| crystal | space group | case | method | remark | core-level Lu 4d binding-energy shift (relative to Lu on Hf's site at charge -1) [eV] |
|---|---|---|---|---|---|
| monoclinic HfO2 | P21/c | Lu on Hf's site next to interstitial Cu, charge +2, atom: Lu with 7 O at 2.14 to 2.31 Å, part of the defect | PBEsol ΔSCF on r2SCAN geometries | such values missed their lab check, which had only other elements | 0.79 |